Task: estimate the r²SCAN result for rhombohedral Ca1 Nd3 Sc4 Te8 (space group No. 160) (remark: 4f levels left out).
Answer: calculated VBM–CBM gap 0.00 eV